{"compound": "tetragonal Ba2SnBi5", "space_group": "No. 107", "method": "PET-OMat-S (machine-learned potential)", "min. optical phonon freq. at Γ (imag. as negative) [cm⁻¹]": 17.98}